compound & method & remark & result \\
\hline
individual Hf adatom on the (0001) face of hafnium & transition-state theory on r2SCAN+rVV10 with PBEsol's prefactor & this method missed its lab check on barriers; the slab's magnetism may be an artefact & adatom hop rate per path along the easy diffusion direction at 25 °C 4.3e+10 s⁻¹ \\
isolated Cu adatom on a 1T-PtSe₂ monolayer & transition-state theory on HSE06//r2SCAN+rVV10 with r2SCAN+rVV10's prefactor & the same calculation in r2SCAN+rVV10 missed its lab check on barriers; may depend on the cell and k-mesh; only a scale, as the barrier is under 3 kT & adatom hop rate per path along the easy diffusion direction at 400 °C 1.7e+11 s⁻¹ \\